Task: estimate the transition-state theory on rev-vdW-DF2//r2SCAN+rVV10 result for the reaction [C4H3S]* + Mo(CO)6 → [C4H3S]Mo(CO)5* + CO at a full inhibitor layer of thiophene (bound by thiophene → C4H3S* + ½ H2; 3.9 per nm²) on bare (100) face of TiN (1.78 nm² surface unit cell, gas-phase pressure of 10 Pa) (remark: not checked against measurements; with estimated vibrations).
Answer: log10 γ (γ = reaction probability per collision) at 250 °C -14.5

Task: estimate the transition-state theory on rev-vdW-DF2//r2SCAN+rVV10 result for the reaction Mo(CO)6 → Mo(CO)5* + CO* at a full inhibitor layer of (dimethylamino)dimethyl(octyl)silane (bound by SiMe2(nOct)(NMe2) → SiC11H26N* + CH3*; 1.3 per nm²), less one molecule per cell, on clean tungsten (110) surface (1.48 nm² surface unit cell, gas-phase pressure of 10 Pa) (remark: not checked against measurements; an upper limit; with estimated vibrations).
Answer: log10 γ (γ = reaction probability per collision) at 250 °C 0.0